r²SCAN gives Ti2CGe MAX phase (P63/mmc, No. 194) (uniaxial strain ∥ [0001]: +2%) (remark: doubtful) a density of states within about 0.2 eV of the Fermi energy of 0.396 states/eV per atom.
r²SCAN predicts that BaCuP (P63/mmc, No. 194) has a density of states within about 0.2 eV of the Fermi energy of 0.142 states/eV per atom.
r²SCAN gives PbSi3C2Ge2 (Cmm2, No. 35) (uniaxial strain ∥ [001]: -3%) a density of states within about 0.2 eV of the Fermi energy of 0.255 states/eV per atom, a strain energy of 5.969 meV/atom and a uniaxial tensile stress (negative in compression) of -3.810 GPa.
PBEsol gives austenite (iron) (remark: not the ground state) a density of states within about 0.2 eV of the Fermi energy of 1.621 states/eV per atom, an avg. Fermi velocity v_F of 3.790 10⁵ m/s, a spin polarization ratio near the Fermi energy of -7.46 % and a maximum local spin moment of 0.393 μ_B. In experiments on it, the ordered moment is 0.7 μB (γ, for Fe, neutron diffraction).